DFT results

formula  functional  remark  result
single Y atom adsorbed on Ru(0001) with a monolayer of H in the fcc hollow sites  RPBE  the same calculation in r2SCAN+rVV10 missed its lab check on barriers; the adatom is metastable, as it's lower once it enters or rearranges the surface  hopping diffusion barrier in the easiest direction 0.577 eV
In adatom on Mo(100)  RPBE  the same calculation in r2SCAN+rVV10 missed its lab check on barriers  hopping diffusion barrier in the easiest direction 0.653 eV; barrier for exchange with a surface atom 1.203 eV
single Rh adatom on Rh(111) with 25% of the surface-layer atoms replaced by Sb  RPBE  not checked against measurements; the added element's arrangement is assumed  hopping diffusion barrier in the easiest direction 0.158 eV
lone Ru adatom on two epitaxial Ag monolayers strained to the in-plane lattice of the underlying Pt(111)  PBEsol  not checked against measurements; the added element's arrangement is assumed  hopping diffusion barrier in the easiest direction 0.035 eV